DFT results

| formula | case | theory | remark | result |
|---|---|---|---|---|
| amorphous SiN:H network in which H makes up 20% of the atoms (Si$_{44}$N$_{62}$H$_{26}$ cell) | reaction Si-H + H2S → Si-SH + H2 of one molecule with one Si-H bond, arithmetic mean across 3 typical bonds | r2SCAN on r2SCAN+rVV10 geometries | barely checked against measurements; the glass is a bond-switching model; probably about 0.2 eV too low, to judge by coupled cluster on molecules | E(TS) − E(free molecule) − E(empty glass) 2.40 eV |
| thermal ALD cycle ScCl$_3$ → purge → AlI$_3$ → purge → H$_2$ → purge for Al$_3$Sc on the Al/Sc-terminated (111) surface of Al$_3$Sc | doses: 10 Pa for 2 s then 100 Pa for 10 s then 100 Pa for 10 s, with 5 s purges | a mean-field microkinetic model on RPBE//rev-vdW-DF2 (worse than guessing on published processes) | this model missed its lab check; etching; that may be false, as this functional puts deposition too far uphill; the amount may depend on the film's assumed reach | net Al GPC at 300 °C -11 atoms/nm²; net Sc GPC at 300 °C -3.8 atoms/nm²; net Al GPC at 400 °C -11 atoms/nm²; net Sc GPC at 400 °C -3.8 atoms/nm² |
| gas-phase dissociative electron attachment e⁻ + TaMeCl2 → TaCl2 + CH3⁻ | - | B2GP-PLYP-D3(BJ)//ωB97X-D3(BJ) | not checked against measurements; a ground state's spin is unsure | thermochemical reaction threshold ΔE(0 K) 3.07 eV |
| amorphous In-Ga-Zn oxide (In:Ga:Zn = 4:2:3) | Ga atom (bonded to 4 O; 3.25 Å from the defect) at an O vacancy (charge 0; the missing O was bonded to 1 In, 1 Ga and 2 Zn; nearest metals Ga at 1.7 Å, Zn at 1.9 Å, Zn at 2.0 Å, In at 2.9 Å and Ga at 3.2 Å) | DFT (r2SCAN) | not checked against measurements; a learned potential made the glass; with the core hole its sign may differ | ΔE$_B$(Ga 1s, initial state) with respect to the pristine-film Ga average 0.26 eV; Ga 1s binding energy shift in the initial-state approximation, relative to the same atom without the defect 0.00 eV |
| Σ27 (115)[1-10] symmetric tilt grain boundary in CsCl-type IrAl | - | PBEsol + Landauer transport | the same calculation in r2SCAN missed its lab check on pure metals' clean boundaries | resistance-area product 9.35 fΩ m²; average probability of electron reflection 75.8 %; Landauer conductance per unit area 0.08102 ×10¹⁵ S/m² |
| wurtzite Zn0.67Mg0.33O with Sr on 8.33% of the cation sites | stress-free, one quasi-random Zn28Mg16Sr4O48 cell | r2SCAN+rVV10 | - | mean in-plane Born effective charge of Zn (plane normal to c) 2.01 e; average cc component of the Born effective charge tensor of Zn 2.05 e; mean in-plane Born effective charge of Mg (plane normal to c) 1.88 e; average cc component of the Born effective charge tensor of Mg 1.97 e; mean in-plane Born effective charge of Sr (plane normal to c) 2.34 e; average cc component of the Born effective charge tensor of Sr 2.39 e |
| amorphous InGaZnO$_4$ with a low mass density of 4.75 g cm⁻³ | metal atom (of those within 4 Å) whose 1s level changes most at interstitial H (charge +1) | LAK ΔSCF on r2SCAN geometries | not checked against measurements; a learned potential made the glass; some sites aren't minima in HSE06; some sites include a lasting rearrangement of the glass | Zn 2p XPS BE shift variability between sites where the probed atom is Zn (1 SD, n = 11) 0.32 eV |
| isolated slab with 8 metal-atom layers built from bulk ferroelectric Pca21 HfO$_2$ in the (110) orientation | polar axis: c, adsorbed H$_2$O: 2 per face, cell area: 36 Å² | r2SCAN+rVV10 | not checked against measurements | mean bond distance from surface O to its 3 nearest-neighbor cations 2.08 Å; average Bader charge on surface O atoms bonded to 3 cations -1.31 e; mean OH–cation bond distance for surface OH with 1 cation neighbour 1.98 Å; average q$_{Bader}$ of surface OH bound to 1 cation -0.67 e; mean d(M–OH) for surface OH bonded to 2 cations 2.16 Å; Bader group charge averaged over surface OH species with 2-fold cation coordination -0.69 e |